Computed values

formula, space group, method, calculated smallest direct gap [eV]
CdZn2STe2, #119, HSE, 1.698